Simulation summary

Task: estimate the r²SCAN+SOC result for cadmium at the zinc position in La4Pt3Zn (Pmm2) (1 in 4) (remark: doubtful: it includes the strain energy of another functional's geometry).
Answer: substitution energy 0.22 eV